Formula & Space group & Functional & Rh–H nearest-neighbor distance [Å] & Eu–H nearest-neighbor distance [Å] \\
\hline
RhEuH$_5$ & P2$_1$2$_1$2$_1$, no. 19 & r2SCAN meta-GGA & 1.60 & 2.36 \\